Co3Zn in R-3m, (10-10) surface, 4.3 Å film | HSE | calculated band gap: 0.0 eV
Tl2HgF2 in I4/mmm, #139, neutral Tl_i center, relative to the pure elements, supercell of 25 atoms | r²SCAN-L (remark: doubtful: it includes the strain energy of another functional's geometry) | formation energy: 1.3 eV
NbTiSi4 in C2/m, #12, neutral V_Ti center, relative to the pure elements, supercell of 36 atoms | PET-OMat-S (machine-learned potential) | formation energy: 2.7 eV
W6V2CN7 in P3m1, #156, P_N center (site 7 of 7), doped with 4.76% phosphorus | r²SCAN+SOC | density of states within about 0.4 eV of the Fermi level: 0.428 states/eV per atom
NaLiSiH6 in P312, neutral Na-on-Si antisite, 72-atom cell | DD-RSH-CAM | calculated widest gap near the Fermi level: 2.511 eV | calculated gap between filled and empty levels: 0.000 eV
InScSe2 in R3m, #160, P_Se center (site 2 of 2), 1 out of 14 | HSE | calculated widest gap near the Fermi level: 0.420 eV | calculated gap between filled and empty levels: 0.000 eV
RuWO4 in Cmmm, #65 | r²SCAN | density of states within about 0.4 eV of the Fermi level: 0.424 states/eV per atom
Pt2NiCo21 in Immm, #71 | r²SCAN | mean distance from Ni to its 12 nearest neighbours: 2.475 Å